When Zr substituting for Al neighboring a N vacancy in AlN (aluminum nitride) (charge 0, spin 1, about Cs symmetry, nucleus: N with 4 Al at 1.87 to 1.91 Å, 3.56 Å from the atom with the most spin, mean of 2 alike) is calculated with HSE (remark: the sign means little, as η is near 1), the e²Qq/h (¹⁴N) is -0.15 MHz and the quadrupole asymmetry parameter is 0.98.